Computed values

At the HSE06 level, Cu2NiO2 (space group C2/c) (moments aligned ↑↑↓↓) (remark: doubtful: the k-mesh, or the interpolation on it, may be too coarse) shows a ΔE with respect to the FM-start solution of 6.600 meV per Ni atom.

According to r2SCAN, HfTi2MoC2N2 (space group P1) has a heat of formation of -1.23 eV atom⁻¹.

According to r2SCAN, HfPdCoGa (space group F-43m) has an elastic stiffness constant C12 of 143.5 GPa, an elastic stiffness constant C44 of 86.43 GPa, a largest local spin magnetic moment μ_spin of 1.654 Bohr magnetons, a Poisson's ratio from the Hill-averaged bulk and shear moduli of 0.343, a longitudinal wave speed c_L in a polycrystal of 4.614 km/s and a shear sound speed (polycrystalline) of 2.253 km/s.

At the TASK level, MnFe5Al4 (space group P4/mmm) shows an average DOS within approximately ±0.2 eV of the Fermi level of 0.914 states/eV per atom, a spin polarisation in the vicinity of the Fermi level of -60.85 % and a largest local spin magnetic moment μ_spin of 2.945 Bohr magnetons.

According to PBEsol, Cu2In3Sn (space group Cmmm) has a heat of formation of 0.19 eV atom⁻¹.

At the SevenNet-0 (machine-learned potential) level, Sr3Zn2Sn2 (space group Immm) (+3% biaxial strain in the (001) plane) shows a mean atomic volume of 32.5 Å^3/atom.

At the PBEsol level, strontium peroxide (SrO2) (space group C2/c) (remark: doubtful: the differences between the cells may be largely numerical noise or rounding) shows an effective mass of electrons of 1.02 mₑ.

At the r2SCAN level, In4Sn4Bi3Sb (space group P-43m) (at 2 GPa) shows a mean atomic volume of 31.8 Å^3/atom.